Computed values

Calculations on BCs$_3$S$_3$ (space group P6$_3$/m) with MACE-MPA-0 (machine-learned potential) yield an enthalpy of formation of -1.0 eV/atom.
With PBEsol, we obtain for La2TeSeO6F2 (space group P1) an enthalpy of formation of -2.4 eV/atom.
With r²SCAN+D3(BJ), we obtain for the zirconium tin oxide ZrSnO$_4$ (space group I4$_1$/a) an enthalpy of formation of -2.8 eV/atom.
With rVV10, we obtain for Br$_3$FH$_2$I$_3$Sc$_3$ (space group Cm) an enthalpy of formation of -1.7 eV/atom.
With PET-MAD-S 1.6+D3(BJ) (machine-learned potential), we obtain for luzonite-type Ga$_3$InN$_4$ an enthalpy of formation of -0.5 eV/atom.
Calculations on Ag$_2$FLiO$_4$S (space group P-42m) with BLYP yield an enthalpy of formation of -1.2 eV/atom.
With TPSS, we obtain for the calcium mercury silicide Ca$_2$HgSi (space group Fm-3m) an enthalpy of formation of -0.5 eV/atom.
With TM, we obtain for K$_4$PbSe$_2$SnTe$_2$ (space group Pm) an enthalpy of formation of -0.9 eV/atom.